Computed values

compound; case; theory; remark; (+2/+1) charge transition level above the VBM of Al0.25Ga0.75N [eV]
N on O's site near the interface of SiO2 on the polar faces of Al0.25Ga0.75N; 5.5 Å into the amorphous SiO2 from interface 2, the N face, (000-1), of Al0.25Ga0.75N against SiO2, at a site bonded to 2 Si; TASK; "one site in one model; not converged with the cell's size; the same calculation in HSE06 missed its lab check"; 0.85